Q: What does PET-MAD, on structures that it relaxed and DFT didn't give for a (101) slab of HfIn$_{14}$Sb$_{15}$ [I-4] (remark: on the second side of (101), C next to Hf, H to Sb)?
A: The dissociative adsorption energy of CH$_{4}$ with fragments on neighboring sites, relaxed and evaluated with a machine-learned potential is 0.93 eV.